First-principles data

1. monoclinic Ga2CrMoO6 (C2/c, no. 15), (100) surface, Ga termination above O: r2SCAN+U surface relaxation Δz of the outer Ga atoms (relative to the slab center, outward positive) -0.65 Å
2. UP2S7 (Fddd), (111) surface, ending in 2 S over S: r2SCAN+rVV10 E_surf 0.4 J m-2
3. orthorhombic SrV3O7 (Pmmn, no. 59), (001) surface, Sr termination above 2 O, O and 2 V: r2SCAN+U surface relaxation Δz of the outer Sr atoms (relative to the slab center, outward positive) -0.65 Å
4. Tl3Cu3Ta2S8 (C2), Cu on Tl's site, site 2a at 0 0 0, in the growth that favours it most: r2SCAN+rVV10 with HSE06 band edges defect formation energy E^f for a mid-gap Fermi level 0.94 eV
5. La4Co3MnO12 (P-1), (001) surface, ending in O over La2O: DFT-r2SCAN work function 2.5 eV
6. hexagonal AlN (P63mc, no. 186), V_N-mediated S_N diffusion, wurtzite, q = +2: DFT-HSE06 (remark: The guest and the vacancy have formal charges of one sign, so they may repel, and be kept together only by the definition) migration barrier in the (0 0 1) plane 4.84 eV, max. ETS over solute jumps 4.10 eV
7. monoclinic HfTeS4 (P2/m, no. 10): r2SCAN+rVV10 E_exfol 17.0 meV/Å^2, exfoliation energy per atom 69 meV per atom, monolayer IP 6.15 eV
8. rhombohedral InGeSe (R-3m, no. 166): r2SCAN+rVV10 shortest Ge–Ge distance 2.46 Å, nearest-neighbour bond length d(In–Ge) 2.62 Å, nearest-neighbour bond length d(In–Se) 2.64 Å
9. KH3Se2O8 (P21/c), H vacancy, site 4e at 0.23 0.57 0.5: r2SCAN with HSE06 band edges (−/+) defect level above the top of the valence band 1.79 eV, (−/+) defect level below the bottom of the conduction band 4.03 eV
10. AuInS (P21/c), Sn on In's site, in the growth that favours it most: r2SCAN with HSE06 band edges defect formation energy E^f for a mid-gap Fermi level 0.03 eV
11. tetragonal MgPd4Cu3 (P4/mmm, no. 123), (001) surface, MgCu termination above 2 Pd: DFT-r2SCAN work function 3.4 eV
12. Mg0.233Ca0.767CN2 (R-3m, no. 166), statistically disordered mixed crystal: DFT-r2SCAN E_form -0.9 eV/atom